First-principles data

When Nb2Te2Se in C2/m is calculated with DFT-r2SCAN, the K_0 is 51 GPa.
We ran DFT-r2SCAN on Ca6HfO8 in Fm-3m and found that its K_0 is 109 GPa.
We ran DFT-r2SCAN on Li6Sr2Mg in P-3m1 and found that its K_0 is 15 GPa.
When SbTe2Se6 in P-1 is calculated with r²SCAN+rVV10, the K_0 is 13 GPa.
We ran r²SCAN+rVV10 on Mg2HgZn2Se5 in I-4m2 and found that its K_0 is 57 GPa.
We ran DFT-r2SCAN on ZrTi2Sb in Cmcm and found that its K_0 is 117 GPa.
When Ca2CoTaO6 in P21/m is calculated with r²SCAN+U, the K_0 is 172 GPa.
We ran DFT-r2SCAN on MoPd3 in Pmmn and found that its K_0 is 229 GPa.
When Mn3Ga2O8 in C2/m is calculated with r²SCAN+U, the K_0 is 174 GPa.
We ran r²SCAN+U on LiCu4FeO8 in F-43m and found that its K_0 is 159 GPa.
When Ca3Rh7B2 in R-3m is calculated with DFT-r2SCAN, the K_0 is 144 GPa.
When Ti3SnN in Cmcm is calculated with DFT-r2SCAN, the K_0 is 147 GPa.
When LuInO3 in R-3 is calculated with DFT-r2SCAN, the K_0 is 170 GPa.
We ran DFT-r2SCAN on Sr2CuGa7 in P4mm and found that its K_0 is 61 GPa.
We ran DFT-PBEsol on PrSbTe in P4/nmm and found that its K_0 is 64 GPa.
When LuWO4 in P-1 is calculated with r²SCAN+U, the K_0 is 167 GPa.
When NaZn3V4O12 in R-3 is calculated with r²SCAN+U, the K_0 is 215 GPa.
When Y2Pd4P3 in I-4m2 is calculated with DFT-r2SCAN, the K_0 is 137 GPa.
When Cr5Se8 in C2/m is calculated with DFT-r2SCAN, the K_0 is 42 GPa.
We ran DFT-r2SCAN on Sc4ON3 in Cmmm and found that its K_0 is 209 GPa.
We ran DFT-r2SCAN on Ti2CN in R-3m and found that its K_0 is 281 GPa.
When LiErS2 in R-3m is calculated with DFT-r2SCAN, the K_0 is 53 GPa.
We ran DFT-r2SCAN on CrRuP in Pnma and found that its K_0 is 189 GPa.
We ran DFT-r2SCAN on Ca2Ru3CuGe4 in P-4m2 and found that its K_0 is 102 GPa.